First-principles data

Formula & Space group & Theory & Result \\
\hline
CoIr2 & Cm & r²SCAN & volume 13.4 Å³ per atom \\
Ba$_5$PdAg$_2$ & C2/c, #15 & r²SCAN & elastic constant (C44) 11.3 GPa; elastic constant (C55) 7.5 GPa; elastic constant (C66) 3.9 GPa; elastic constant (C15) -0.5 GPa; elastic constant (C25) -0.9 GPa; elastic constant (C35) -0.5 GPa \\